Calculated properties

compound, symmetry, theory, result
Ga4SnS7, Pc, DFT-r2SCAN, mean on site force constant (Ga) 186 N/m; mean on site force constant (Sn) 76 N/m; mean on site force constant (S) 146 N/m
OsCrSr2O6, R-3, r2SCAN+U, mean on site force constant (Sr) 104 N/m; mean on site force constant (Cr) 314 N/m; mean on site force constant (Os) 651 N/m; mean on site force constant (O) 207 N/m